Relaxed structures from a DFT study of one N2 molecule in amorphous SnO2

They can include metastable forms, forms that only their symmetry keeps from distorting, and reference structures, such as a clean host or a free molecule. Many lattices were held, and may come from another functional. Learned potentials proposed many of the starting structures, and made any amorphous part.

A cell of the film with one added N2 (2 N, 70 O and 35 Sn atoms), relaxed in r2SCAN+rVV10:
107
Lattice="10.6012 -0.0528 0.2385 -0.0532 11.1189 -0.2633 0.2412 -0.2624 10.9249" pbc="T T T"
O 6.041 4.209 0.216
Sn 0.711 6.951 0.201
O 10.286 8.62 0.219
O 4.92 7.002 0.312
O 2.601 2.473 0.65
Sn 4.15 3.856 0.702
O 2.259 9.492 0.738
O 6.301 0.281 0.902
O 7.678 8.658 0.935
Sn 9.649 4.203 1.122
O 4.718 9.232 1.382
O 9.572 6.234 1.516
O 0.447 0.385 1.606
Sn 7.048 2.027 1.694
O 6.786 6.1 1.794
O 5.095 2.606 1.911
O 3.688 5.335 1.987
O 0.638 3.759 2.135
O 1.483 6.922 2.125
Sn 6.558 10.013 2.114
O 8.404 3.293 2.311
Sn 1.595 1.905 2.366
Sn 5.005 7.038 2.374
Sn 8.219 7.315 2.55
Sn 3.215 9.866 2.651
O 8.313 -0.05 2.772
O 3.215 0.742 2.905
Sn 1.923 5.102 3.055
O 6.565 8.328 3.217
O 9.63 8.56 3.275
Sn 10.044 10.584 3.254
O 2.803 3.22 3.361
O 3.5 8.008 3.444
O 1.331 9.676 3.387
O 6.538 1.628 3.636
O 5.109 10.439 3.636
Sn 4.488 2.172 3.8
O 0.633 1.084 3.964
O 0.192 5.881 4.017
Sn 0.691 7.864 3.998
O 7.985 6.165 4.185
O 5.104 6.301 4.218
N 9.435 2.546 4.712
N 10.251 3.3 4.756
O 5.529 3.626 4.9
O 2.655 5.442 4.927
O 9.98 10.473 5.334
Sn 7.102 2.349 5.445
Sn 6.384 5.403 5.403
Sn 3.708 7.218 5.456
O 4.697 1.294 5.629
Sn 5.559 10.421 5.625
O 7.966 4.131 5.705
Sn 9.279 5.834 5.66
O 1.882 8.025 5.671
O 1.828 2.575 5.787
O 7.411 0.411 5.881
Sn 0.952 0.821 5.961
O 10.054 7.67 6
O 4.48 8.881 6.247
O 2.284 10.691 6.239
O 7.082 9.176 6.503
Sn 1.942 4.377 6.55
O 5.081 6.31 6.74
O 7.629 6.372 6.787
Sn 8.68 10.39 6.866
O 10.527 4.995 6.953
O 3.836 4.03 7.285
O 6.489 2.73 7.359
Sn 0.738 7.817 7.424
Sn 4.604 2.175 7.485
O 2.385 6.211 7.483
O 10.238 0.696 7.746
O 5.055 0.044 7.776
Sn 6.511 7.71 7.812
O 9.567 9.014 8.149
Sn 2.936 10.656 8.106
O 2.938 1.614 8.284
O 1.13 3.575 8.3
O 8.926 3.053 8.5
O 7.823 0.372 8.634
Sn 4.002 5.639 8.635
O 1.787 9.056 8.679
O 4.751 7.568 8.809
O 6.048 5.094 8.942
Sn 10.13 4.679 8.967
O 10.606 6.628 9.179
Sn 7.029 3.242 9.307
O 7.832 7.057 9.369
O 6.784 9.266 9.353
Sn 9.453 1.236 9.548
O 5.403 1.939 9.585
Sn 6.079 0.001 9.712
O 1.623 0.425 9.743
O 4.161 10.232 9.731
Sn 1.95 2.562 9.808
O 3.461 4.094 9.924
Sn 8.719 8.788 10.031
O 2.728 6.822 10.214
O 8.619 4.669 10.414
O 9.584 10.624 10.361
Sn 4.018 8.351 10.542
O 0.741 4.753 10.576
Sn 0.945 10.103 10.63
O 7.903 1.934 10.693
Sn 6.918 5.873 10.707
O 10.616 2.321 10.797

A cell of the film with one added N2 (2 N, 70 O and 35 Sn atoms), relaxed in r2SCAN+rVV10:
107
Lattice="10.6012 -0.0528 0.2385 -0.0532 11.1189 -0.2633 0.2412 -0.2624 10.9249" pbc="T T T"
O 4.838 6.805 0.14
O 6.01 4.188 0.223
Sn 0.793 7.116 0.185
O 10.141 8.669 0.253
O 2.008 9.014 0.327
O 6.314 0.199 0.828
O 2.478 2.571 0.801
Sn 4.14 3.822 0.825
N 3.783 0.499 0.858
O 7.574 8.599 0.925
Sn 9.668 4.265 1.231
O 4.747 8.977 1.299
N 3.284 10.937 1.358
O 9.51 6.285 1.572
O 0.526 0.369 1.673
Sn 7.161 1.862 1.761
O 3.537 5.441 1.848
O 6.63 6.179 1.838
O 5.139 2.502 1.956
Sn 6.413 9.929 2.058
O 1.412 6.975 2.164
O 8.419 3.25 2.318
O 0.589 3.787 2.284
Sn 4.8 7.149 2.275
O 8.21 -0.037 2.631
Sn 1.521 1.981 2.582
Sn 8.127 7.329 2.559
Sn 1.903 5.143 3.054
Sn 9.929 10.651 3.249
O 2.949 3.341 3.29
O 6.545 8.38 3.341
O 9.503 8.629 3.263
O 1.191 9.723 3.406
O 3.397 8.127 3.566
O 2.921 0.917 3.731
O 6.608 1.668 3.731
O 5.105 10.568 3.663
Sn 4.572 2.251 3.897
Sn 0.531 7.858 3.943
O 0.097 1.398 3.95
O 0.19 5.823 4.008
O 4.892 6.21 4.025
O 8.025 6.025 4.146
Sn 3.05 10.089 4.122
O 5.824 3.733 4.934
O 2.612 5.46 4.926
Sn 6.354 5.61 5.165
O 9.962 10.484 5.352
Sn 7.355 2.422 5.463
O 8.927 3.546 5.47
Sn 3.594 7.206 5.467
O 1.581 2.811 5.632
Sn 9.354 5.516 5.627
O 1.752 8.079 5.609
Sn 5.75 10.475 5.621
O 4.817 1.405 5.699
O 4.112 9.271 5.837
O 7.545 0.42 5.896
Sn 0.715 1.081 5.878
O 9.894 7.538 5.926
O 2.186 10.936 5.932
O 5.294 6.723 6.448
O 7.063 9.094 6.518
Sn 2.008 4.445 6.602
O 7.663 5.932 6.757
Sn 8.706 10.342 6.905
O 10.682 5.229 7.107
O 3.952 4.081 7.258
Sn 0.595 7.748 7.326
O 6.641 2.786 7.359
O 2.626 6.301 7.355
Sn 4.73 2.216 7.55
O 5.117 0.026 7.716
O 10.306 0.66 7.811
Sn 6.674 7.504 7.819
Sn 2.921 10.619 7.882
O 2.954 1.589 8.138
O 9.482 8.916 8.131
O 1.269 3.657 8.38
O 1.702 9.101 8.362
O 7.853 0.343 8.638
O 9.022 3.097 8.55
O 4.827 7.492 8.682
Sn 4.018 5.57 8.781
O 6.094 5.095 8.909
Sn 10.228 4.707 9.099
O 10.723 6.674 9.256
O 6.821 9.192 9.322
Sn 7.09 3.251 9.351
O 7.927 6.98 9.377
O 5.471 1.879 9.529
O 4.174 10.04 9.477
Sn 6.077 -0.087 9.649
Sn 9.464 1.282 9.563
O 1.796 0.366 9.767
Sn 2.025 2.454 9.821
O 3.58 3.883 9.921
O 2.776 6.62 10.062
Sn 8.697 8.79 10.067
O 9.619 10.648 10.311
Sn 4.033 8.236 10.422
O 8.621 4.653 10.475
Sn 0.922 10.117 10.64
O 7.922 1.913 10.724
O 0.742 4.847 10.7
O 10.681 2.348 10.776
Sn 6.923 5.847 10.752

A cell of the film with one added N2 (2 N, 70 O and 35 Sn atoms), relaxed in r2SCAN+rVV10:
107
Lattice="10.6012 -0.0528 0.2385 -0.0532 11.1189 -0.2633 0.2412 -0.2624 10.9249" pbc="T T T"
Sn 0.677 7.007 0.237
O 10.284 8.672 0.187
O 4.965 7.25 0.26
O 2.703 2.362 0.646
Sn 4.266 3.705 0.617
O 2.184 9.507 0.743
O 6.33 0.348 0.914
O 7.681 8.58 0.88
Sn 9.714 4.173 1.161
O 4.616 9.503 1.327
O 9.566 6.203 1.49
O 0.52 0.405 1.598
O 6.753 5.984 1.655
O 3.685 5.304 1.783
Sn 7.318 1.865 1.861
O 5.382 2.76 1.946
Sn 6.491 9.963 2.028
O 0.782 3.788 2.09
O 1.49 6.95 2.149
Sn 4.933 6.908 2.267
Sn 1.633 1.951 2.422
O 8.54 3.294 2.43
Sn 8.163 7.214 2.464
O 8.293 -0.047 2.648
Sn 3.174 9.924 2.701
O 3.23 0.801 3.029
Sn 2.027 5.113 3.036
O 6.414 8.182 2.987
O 9.62 8.524 3.108
Sn 10.039 10.618 3.225
O 2.971 3.275 3.34
O 3.534 8.051 3.381
O 1.264 9.69 3.395
O 5.193 10.455 3.656
O 6.641 1.628 3.767
Sn 4.656 2.253 3.802
O 0.368 1.317 3.897
O 0.226 5.734 3.91
Sn 0.573 7.8 3.97
O 8.015 5.96 4.085
O 4.971 6.173 4.103
N 7.787 9.045 4.685
O 2.66 5.583 4.919
O 5.86 3.704 4.96
Sn 6.389 5.588 5.314
N 7.717 8.139 5.333
O 9.844 10.577 5.306
O 9.136 3.272 5.38
Sn 3.672 7.408 5.395
Sn 7.396 2.455 5.509
Sn 9.398 5.319 5.511
O 1.775 8.091 5.609
O 4.65 1.463 5.664
O 1.698 2.79 5.653
Sn 5.47 10.617 5.672
Sn 0.723 1.101 5.886
O 9.964 7.423 5.918
O 7.35 0.508 6.028
O 4.112 9.254 6.118
O 2.125 -0.146 6.411
O 5.356 6.88 6.462
Sn 2.04 4.476 6.562
O 7.783 5.443 6.708
Sn 8.585 10.526 6.948
O 10.698 5.12 7
O 6.793 9.452 7.009
O 3.961 4.228 7.284
Sn 0.623 7.84 7.334
O 6.613 2.901 7.442
O 2.459 6.345 7.435
Sn 4.693 2.349 7.537
O 10.135 0.754 7.735
O 5.035 0.224 7.809
Sn 2.866 10.73 7.931
Sn 6.277 7.798 8.052
O 9.519 9.092 8.086
O 3.03 1.714 8.324
O 1.232 3.651 8.328
O 9.114 3.013 8.572
O 1.695 9.153 8.589
O 4.37 7.927 8.671
O 7.813 0.464 8.833
Sn 3.805 5.825 8.846
O 5.837 5.814 8.813
Sn 10.194 4.741 8.953
O 10.647 6.697 9.177
O 7.914 7.165 9.197
Sn 7.254 3.134 9.384
O 1.422 0.523 9.581
Sn 9.604 1.234 9.634
O 6.639 9.266 9.64
O 5.489 2 9.701
O 3.992 10.439 9.713
Sn 5.994 0.024 9.755
Sn 1.999 2.588 9.829
O 3.452 4.113 9.959
Sn 8.727 8.843 10.011
O 8.574 4.761 10.279
O 2.724 6.877 10.313
O 9.577 10.636 10.427
Sn 3.969 8.546 10.535
O 0.719 4.818 10.568
Sn 6.93 6.023 10.582
Sn 0.977 10.155 10.569
O 6.158 4.164 10.715
O 8.124 2.057 10.879
O 10.718 2.354 10.901

A cell of the film with one added N2 (2 N, 70 O and 35 Sn atoms), relaxed in r2SCAN+rVV10:
107
Lattice="10.684 0.0784 0.0912 0.0793 10.8844 -0.5332 0.0901 -0.5462 10.9422" pbc="T T T"
O 9.534 10.187 -0.414
O 0.222 1.68 0.083
O 7.973 8.505 0.121
Sn 3.49 9.881 0.167
O 9.465 3.818 0.429
Sn 7.364 6.701 0.375
O 1.586 10.443 0.404
Sn 4.936 5.129 0.553
O 2.04 3.101 0.849
O 3.846 0.981 1.07
Sn 0.107 6.738 1.178
O 6.837 0.098 1.275
O 8.928 6.027 1.421
O 3.341 5.926 1.458
Sn 8.68 9.841 1.453
O 7.389 2.959 1.673
Sn 5.695 1.807 1.842
O 4.542 3.526 1.775
O 1.708 7.956 1.774
O 4.325 9.096 1.825
O 6.212 5.993 1.891
Sn 1.105 1.451 1.964
O 0.505 5.076 2.302
O 9.967 8.463 2.299
Sn 2.444 4.409 2.471
Sn 9.156 4.162 2.569
O 7.169 8.351 2.561
O 10.232 0.179 2.699
Sn 3.403 7.494 2.783
Sn 0.851 9.46 3.005
O 10.393 2.618 3.096
Sn 5.995 9.787 3.206
O 2.049 0.24 3.384
O 5.051 0.742 3.465
O 2.346 2.741 3.473
O 7.837 -0.052 3.632
Sn 6.781 6.622 3.714
O 8.65 5.673 3.877
O 2.691 5.839 3.965
O 8.143 2.905 4.1
O 4.959 7.922 4.064
O 2.439 8.685 4.112
O 6.056 4.802 4.182
Sn 9.282 1.201 4.338
Sn 3.277 1.386 4.574
O 10.527 10.301 4.656
O 0.208 7.426 5.223
O 6.311 10.046 5.178
O 0.1 4.718 5.295
O 7.638 7.567 5.282
O 4.846 2.393 5.466
Sn 6.762 3.517 5.473
Sn 9.253 6.27 5.728
Sn 1.681 5.987 5.773
Sn 3.586 8.82 5.779
N 5.304 6.28 5.929
O 3.833 -0.05 5.961
O 1.824 1.698 6.069
O 9.849 1.982 6.135
N 4.422 5.623 6.093
O 7.325 1.728 6.359
O 8.155 4.745 6.537
Sn 10.626 9.257 6.47
O 1.924 9.756 6.531
Sn 0.555 3.279 6.622
O 2.412 4.129 6.568
Sn 5.547 0.873 6.713
O 2.747 7.302 6.722
Sn 7.156 8.923 6.741
O 8.829 10.228 6.666
O 5.053 8.567 7.144
O 9.131 7.644 7.227
O 5.749 3.864 7.411
O 0.639 5.776 7.607
Sn 2.184 0.706 7.761
Sn 8.901 1.316 7.849
O 4.127 1.633 8.048
Sn 3.824 3.767 7.982
O 6.397 6.545 8.039
O 6.338 -0.102 8.217
O 0.162 0.382 8.292
Sn 7.309 4.833 8.383
O 0.353 8.657 8.367
O 10.358 3.099 8.477
O 7.875 2.909 8.681
O 3.529 5.653 8.685
O 7.558 8.817 8.734
Sn 4.82 7.348 8.896
O 2.144 2.532 8.995
Sn 1.658 6.422 9.158
Sn 9.259 7.869 9.31
O 8.595 5.913 9.539
O 2.628 -0.02 9.63
Sn 0.604 10.26 9.597
Sn 6.793 10.403 9.641
O 8.4 0.727 9.814
O 2.982 7.864 9.777
O 5.151 9.194 9.874
O 4.242 3.514 10.003
Sn 0.59 3.052 10.238
Sn 3.644 1.651 10.396
O 0.185 7.193 10.367
O 6.824 4.276 10.509
O 5.855 1.41 10.631
Sn 7.838 2.489 10.642
O 1.227 4.937 10.555
O 5.458 6.43 10.638

A cell of the film with one added N2 (2 N, 70 O and 35 Sn atoms), relaxed in r2SCAN+rVV10:
107
Lattice="10.684 0.0784 0.0912 0.0793 10.8844 -0.5332 0.0901 -0.5462 10.9422" pbc="T T T"
O 0.185 1.653 0.085
O 7.994 8.508 0.143
Sn 3.491 9.863 0.101
O 9.441 3.833 0.417
Sn 4.877 5.142 0.444
O 1.58 10.413 0.426
Sn 7.274 6.753 0.473
O 1.923 3.128 0.907
O 3.866 0.916 1.04
O 6.831 0.042 1.247
O 4.479 3.324 1.243
Sn 10.69 6.854 1.29
Sn 8.692 9.885 1.427
O 3.32 5.851 1.484
O 8.841 6.039 1.464
O 7.386 2.898 1.657
Sn 5.697 1.715 1.775
O 1.653 7.92 1.781
O 4.298 9.056 1.788
Sn 1.07 1.445 1.967
O 6.134 5.878 1.989
O 0.334 5.124 2.346
O 9.922 8.491 2.332
Sn 9.082 4.166 2.549
Sn 2.215 4.467 2.491
O 7.094 8.312 2.515
O 10.216 0.194 2.714
Sn 3.368 7.48 2.766
Sn 0.847 9.467 3.014
O 10.342 2.634 3.107
Sn 5.962 9.788 3.168
O 2.018 0.271 3.394
O 5.022 0.719 3.446
O 2.371 2.766 3.45
N 5.324 3.402 3.454
O 7.819 -0.038 3.607
N 4.679 4.297 3.627
Sn 6.733 6.697 3.789
O 8.541 5.623 3.929
O 2.525 5.909 3.913
O 8.066 2.98 4.112
O 4.935 7.915 4.079
O 2.451 8.723 4.085
Sn 9.232 1.236 4.345
Sn 3.246 1.381 4.597
O 10.558 10.318 4.676
O 6.013 5.35 5.051
O 6.316 10.055 5.132
O 7.732 7.678 5.245
O 0.14 4.746 5.306
O 0.252 7.45 5.267
O 4.779 2.377 5.556
Sn 6.874 3.645 5.623
Sn 9.271 6.292 5.728
Sn 3.673 8.781 5.72
Sn 1.722 6.023 5.796
O 3.825 -0.073 5.953
O 1.827 1.679 6.118
O 9.848 2.016 6.111
O 7.34 1.751 6.343
O 2.499 4.139 6.455
O 3.165 7.074 6.528
Sn 10.663 9.292 6.496
Sn 0.596 3.284 6.606
O 2.016 9.632 6.613
Sn 5.557 0.863 6.687
O 8.326 4.735 6.661
Sn 7.192 8.947 6.724
O 8.856 10.242 6.654
O 5.12 8.625 7.117
O 9.159 7.622 7.247
O 5.798 3.897 7.41
O 0.739 5.788 7.627
Sn 2.253 0.642 7.787
Sn 8.918 1.331 7.842
Sn 3.87 3.751 7.873
O 6.374 6.529 7.933
O 4.141 1.598 8.05
O 6.414 -0.086 8.168
O 0.209 0.342 8.251
Sn 7.325 4.885 8.441
O 0.353 8.648 8.383
O 10.386 3.081 8.452
O 7.888 2.936 8.682
O 3.534 5.632 8.661
O 7.58 8.795 8.718
Sn 4.802 7.334 8.768
O 2.152 2.496 9.04
Sn 1.687 6.348 9.248
Sn 9.268 7.858 9.317
O 8.566 5.946 9.612
Sn 0.633 10.246 9.597
Sn 6.805 10.376 9.593
O 2.643 -0.024 9.687
O 2.979 7.849 9.725
O 8.438 0.727 9.792
O 4.31 3.539 9.828
O 5.166 9.152 9.824
Sn 0.572 3.014 10.236
Sn 3.693 1.726 10.445
O 0.186 7.176 10.378
O 6.83 4.3 10.539
O 9.638 9.638 10.523
O 5.91 1.339 10.551
Sn 7.817 2.48 10.622
O 1.206 4.901 10.62
O 5.432 6.449 10.629

A cell of the film with one added N2 (2 N, 70 O and 35 Sn atoms), relaxed in r2SCAN+rVV10:
107
Lattice="10.684 0.0784 0.0912 0.0793 10.8844 -0.5332 0.0901 -0.5462 10.9422" pbc="T T T"
O 5.527 6.988 -0.293
O 0.396 1.654 0.126
O 9.587 3.951 0.121
Sn 3.529 9.767 0.125
O 8.022 8.579 0.189
Sn 5.036 5.128 0.386
O 1.604 10.304 0.38
Sn 7.44 6.773 0.538
O 2.195 3.167 0.673
O 3.695 0.945 1.065
Sn 0.146 6.699 1.145
O 6.827 0.09 1.316
O 7.628 2.683 1.442
O 3.584 6.014 1.423
Sn 8.78 10.02 1.381
O 4.539 3.507 1.504
O 8.98 5.974 1.502
Sn 1.685 1.355 1.73
O 1.71 7.996 1.717
O 4.317 9.049 1.822
Sn 5.753 1.867 1.967
O 6.441 5.574 1.987
O 9.966 8.538 2.204
Sn 2.708 4.427 2.341
O 0.897 5.278 2.294
O 6.898 8.082 2.524
N 0.132 2.684 2.589
N 10.225 3.709 2.652
Sn 7.982 4.209 2.687
O 10.129 0.375 2.839
Sn 3.321 7.501 2.793
Sn 0.812 9.502 2.966
O 7.828 10.627 3.111
Sn 5.945 9.72 3.153
O 2.555 2.683 3.285
O 2.054 0.213 3.385
O 6.214 3.217 3.437
O 4.965 0.65 3.461
O 2.91 5.788 3.933
O 8.333 5.669 3.987
Sn 6.53 6.698 3.966
O 2.342 8.675 4.117
O 8.545 2.912 4.205
O 4.835 7.989 4.161
Sn 9.035 0.967 4.616
Sn 3.289 1.354 4.595
O 10.455 10.178 4.673
O 5.728 5.282 5.028
O 0.141 4.664 5.206
O 0.212 7.324 5.178
O 6.273 10.009 5.154
O 7.664 7.654 5.339
Sn 6.629 3.525 5.423
O 4.747 2.354 5.594
Sn 1.753 5.924 5.64
Sn 9.248 6.211 5.726
Sn 3.588 8.763 5.763
O 3.786 -0.082 6.032
O 1.831 1.679 6.026
O 7.352 1.635 6.119
O 9.944 1.866 6.173
O 2.537 4.107 6.374
Sn 10.623 9.129 6.465
Sn 0.605 3.294 6.598
O 8.249 4.669 6.554
O 2.942 7.12 6.595
O 1.911 9.655 6.552
Sn 5.576 0.821 6.696
O 8.863 10.213 6.664
Sn 7.142 8.943 6.773
O 9.226 7.592 7.245
O 5.056 8.602 7.156
O 5.798 3.842 7.365
O 0.747 5.665 7.523
Sn 2.247 0.646 7.695
Sn 3.874 3.751 7.846
Sn 9.02 1.282 7.869
O 6.402 6.521 7.872
O 4.204 1.563 8.078
O 6.413 -0.092 8.214
O 0.236 0.385 8.317
Sn 7.345 4.849 8.348
O 10.381 3.081 8.416
O 0.4 8.621 8.376
O 7.833 2.826 8.524
O 3.609 5.629 8.619
O 2.199 2.558 8.809
Sn 4.876 7.305 8.802
O 7.588 8.803 8.751
Sn 1.709 6.37 9.096
Sn 9.287 7.863 9.332
O 2.673 -0.02 9.596
O 8.54 5.973 9.58
Sn 0.681 10.256 9.555
O 3.043 7.808 9.707
Sn 6.819 10.402 9.666
O 8.45 0.692 9.797
O 4.346 3.521 9.843
O 5.199 9.156 9.868
Sn 0.726 3.048 10.144
Sn 3.803 1.647 10.274
O 0.21 7.125 10.324
Sn 8.036 2.531 10.481
O 6.932 4.244 10.454
O 1.375 4.929 10.488
O 9.694 9.674 10.481
O 5.824 1.323 10.676

A cell of the film with one added N2 (2 N, 70 O and 35 Sn atoms), relaxed in r2SCAN+rVV10:
107
Lattice="10.684 0.0784 0.0912 0.0793 10.8844 -0.5332 0.0901 -0.5462 10.9422" pbc="T T T"
O 9.558 10.218 -0.321
O 7.947 8.52 0.083
Sn 3.534 9.83 0.184
O 9.558 3.926 0.261
Sn 7.283 6.732 0.331
O 1.579 10.29 0.365
Sn 4.932 5.059 0.621
O 3.57 1.019 1.024
O 1.941 3.247 0.977
Sn 0.181 6.855 1.184
N 8.723 1.436 1.295
O 8.952 6.207 1.341
O 6.674 0.008 1.497
N 9.704 1.922 1.518
O 3.344 5.877 1.504
Sn 8.648 9.732 1.493
O 7.398 3.5 1.564
Sn 1.559 1.342 1.835
O 1.786 7.993 1.78
O 4.394 9.016 1.813
O 6.198 6.026 1.91
O 4.617 3.506 1.958
Sn 6.044 2.061 2.231
O 10.079 8.585 2.316
Sn 9.185 4.442 2.38
O 0.453 5.229 2.362
Sn 2.356 4.413 2.561
O 7.196 8.383 2.569
Sn 3.427 7.44 2.815
O 10.633 0.499 2.97
Sn 0.97 9.555 3.071
Sn 5.978 9.843 3.089
O 2.414 0.056 3.312
O 5.006 0.769 3.47
O 2.21 2.642 3.48
O 9.929 3.08 3.589
O 8.044 -0.119 3.674
Sn 6.67 6.665 3.778
O 7.247 2.482 3.891
O 8.479 5.641 3.864
O 2.675 5.799 3.991
O 4.975 7.911 4.09
O 2.474 8.609 4.157
Sn 9.188 1.377 4.306
Sn 3.288 1.35 4.594
O 5.722 5.114 4.57
O 10.674 10.272 4.75
O 6.275 10.055 5.112
O 0.227 7.38 5.24
O 7.609 7.581 5.294
O 0.126 4.765 5.393
Sn 6.516 3.576 5.476
O 4.741 2.378 5.556
Sn 9.233 6.249 5.677
Sn 1.739 6.007 5.836
Sn 3.694 8.734 5.766
O 3.774 -0.06 6.094
O 1.812 1.633 6.059
O 9.784 1.993 6.12
O 7.279 1.802 6.39
O 8.104 4.71 6.432
O 2.457 4.12 6.541
Sn 10.628 9.225 6.46
Sn 0.586 3.218 6.566
O 3.258 6.992 6.552
O 1.99 9.496 6.632
O 8.809 10.206 6.599
Sn 5.575 0.82 6.726
Sn 7.173 8.913 6.768
O 9.107 7.596 7.214
O 5.107 8.701 7.191
O 5.659 4 7.378
O 0.752 5.937 7.649
Sn 2.221 0.542 7.68
Sn 8.836 1.286 7.804
O 6.399 6.631 7.878
Sn 3.792 3.738 8.024
O 4.256 1.617 8.111
O 0.185 0.304 8.197
O 6.444 -0.037 8.273
Sn 7.279 4.904 8.276
O 10.446 3.115 8.443
O 0.273 8.647 8.366
O 7.901 2.99 8.602
O 3.563 5.601 8.761
Sn 4.824 7.336 8.812
O 7.637 8.885 8.759
O 2.241 2.499 8.934
Sn 1.732 6.404 9.245
Sn 9.267 7.832 9.29
O 2.745 -0.136 9.503
O 8.548 5.927 9.502
Sn 0.64 10.198 9.558
O 3.023 7.893 9.708
O 8.438 0.811 9.802
Sn 6.853 10.413 9.757
O 5.193 9.223 9.89
O 4.244 3.433 10.086
Sn 3.853 1.487 10.226
Sn 0.726 3.071 10.18
O 6.754 4.348 10.398
O 0.206 7.223 10.36
Sn 7.854 2.628 10.543
O 1.288 4.969 10.603
O 5.414 6.442 10.614
O 0.724 1.109 10.824
O 5.959 1.392 10.82

A cell of the film (70 O and 35 Sn atoms), relaxed in r2SCAN+rVV10:
105
Lattice="10.684 0.0784 0.0912 0.0793 10.8844 -0.5332 0.0901 -0.5462 10.9422" pbc="T T T"
O 9.566 10.236 -0.376
O 5.381 7.005 -0.277
O 0.147 1.762 0.115
O 7.993 8.563 0.142
O 9.486 4.014 0.192
Sn 3.502 9.927 0.213
Sn 7.336 6.774 0.4
O 1.568 10.513 0.41
Sn 4.977 5.102 0.562
O 2.063 3.064 0.872
O 3.951 0.976 1.119
Sn 0.188 6.801 1.161
O 6.989 0.226 1.34
O 3.376 5.899 1.45
O 8.976 6.184 1.399
Sn 8.742 9.87 1.457
O 7.548 3.167 1.561
O 1.753 7.986 1.769
O 4.615 3.519 1.894
O 6.307 5.832 1.906
O 4.329 9.057 1.852
Sn 1.002 1.482 2.014
Sn 5.949 1.929 2.087
O 0.517 5.086 2.239
Sn 9.197 4.344 2.286
O 10.021 8.508 2.306
Sn 2.477 4.362 2.46
O 7.095 8.226 2.533
O 10.187 0.269 2.827
Sn 3.398 7.448 2.81
O 10.076 2.715 3.079
Sn 0.877 9.464 3.089
Sn 5.976 9.709 3.209
O 7.926 10.628 3.185
O 2.057 0.204 3.347
O 5.04 0.676 3.496
O 2.169 2.71 3.511
Sn 6.683 6.57 3.761
O 7.267 2.518 3.884
O 8.489 5.44 3.874
O 2.661 5.784 3.917
O 4.957 7.877 4.107
O 2.466 8.648 4.143
Sn 8.944 1.351 4.243
Sn 3.261 1.323 4.537
O 5.681 5.084 4.59
O 10.65 10.217 4.774
O 0.229 7.34 5.21
O 6.275 9.982 5.202
O 0.119 4.7 5.327
O 7.628 7.513 5.269
O 4.73 2.354 5.511
Sn 6.497 3.561 5.5
Sn 9.237 6.209 5.676
Sn 1.739 5.959 5.781
Sn 3.687 8.722 5.777
O 3.787 -0.092 6.004
O 9.748 1.993 5.97
O 1.822 1.588 6.059
O 7.267 1.751 6.349
Sn 0.599 3.154 6.491
O 2.448 4.1 6.538
O 8.089 4.706 6.462
O 3.236 6.965 6.49
Sn 10.65 9.187 6.489
Sn 5.532 0.811 6.727
O 2.033 9.527 6.699
O 8.843 10.201 6.654
Sn 7.19 8.876 6.773
O 9.129 7.611 7.204
O 5.087 8.686 7.225
O 5.652 3.947 7.403
O 0.763 5.963 7.608
Sn 2.273 0.576 7.737
Sn 8.859 1.305 7.766
O 6.361 6.593 7.883
Sn 3.772 3.744 8.037
O 4.158 1.581 8.093
O 6.431 -0.044 8.245
O 0.231 0.399 8.241
O 10.391 3.1 8.343
Sn 7.279 4.899 8.323
O 0.285 8.722 8.398
O 7.877 2.965 8.58
O 3.579 5.641 8.76
O 7.585 8.847 8.769
Sn 4.856 7.38 8.883
O 2.184 2.534 8.964
Sn 1.738 6.432 9.217
Sn 9.278 7.893 9.317
O 8.536 5.986 9.525
Sn 0.594 10.346 9.593
O 2.624 0.002 9.679
O 8.468 0.775 9.767
O 3.024 7.921 9.766
O 5.212 9.216 9.951
Sn 0.627 3.069 10.128
O 4.243 3.474 10.06
Sn 6.753 -0.429 10.223
O 6.817 4.334 10.426
O 0.22 7.213 10.357
Sn 3.715 1.605 10.47
Sn 7.849 2.551 10.522
O 1.284 4.939 10.549
O 5.958 1.466 10.721
